DFT results

rev-vdW-DF2//r2SCAN+rVV10 predicts that WCl5 on α-quartz SiO2(0001) with 9.7 geminal silanols per nm² (coverage 0.70 per nm², intact) (remark: the same calculation in r2SCAN+rVV10 missed its lab check) has an E_ads (negative for stable adsorption) of -0.77 eV.
r2SCAN+rVV10 in VASP gives MeOH adsorbed on Si(100)-(2×1), with one Cl on each dimer atom (coverage 0.85 per nm², intact) (remark: not checked against measurements) an E_ads (negative for stable adsorption) of -0.23 eV.
ωB97M-V//r2SCAN+rVV10 gives EtOH adsorbed on fluorinated monoclinic HfO2(-111), with 18.3 F per nm² (coverage 0.76 per nm², intact) (remark: not checked against measurements; the surface is metastable, as it has a lower form; a bond of the surface opens) an E_ads (negative for stable adsorption) of -1.45 eV.
RPBE gives atomic N adsorbed on bare TiN(111), ending in Ti (coverage 1.08 per nm²) (remark: the same calculation in r2SCAN+rVV10 missed its lab check; the slab's magnetism is unchecked) an E_ads (negative for stable adsorption) of -7.36 eV and an adsorption energy relative to ½ N2 of -2.30 eV.
RPBE-D3//r2SCAN+rVV10 gives EtCOOH adsorbed on bare α-Al2O3(0001) (coverage 0.73 per nm², intact) (remark: at best metastable, as a reacted form is lower in r2SCAN+rVV10) an E_ads (negative for stable adsorption) of -1.51 eV.
rev-vdW-DF2 gives RuO2 adsorbed on Ru(0001) precovered with 7.9 CO per nm² (1.02 nm² cell) (remark: this method missed its lab check on clean surfaces) an adsorption energy (negative values indicate binding) of -4.55 eV and a ΔE_ads relative to the clean surface (positive = weaker adsorption) of 0.48 eV.
optB88-vdW//rev-vdW-DF2 predicts that CO_ads on molybdenum (111) (remark: the same calculation in rev-vdW-DF2 missed its lab check) has an adsorption energy (negative values indicate binding) of -1.92 eV and a formation energy (gas-phase references: CH4, H2O, H2) of 0.71 eV.
RPBE-D3//r2SCAN+rVV10 gives CF2 on F-terminated wurtzite ZnO(10-10), 11.9 F per nm² (coverage 0.75 per nm², intact) (remark: not checked against measurements; the surface is metastable, as it has a lower form; at best metastable, as a reacted form is lower in r2SCAN+rVV10; a bond of the surface opens) an E_ads (negative for stable adsorption) of -1.15 eV.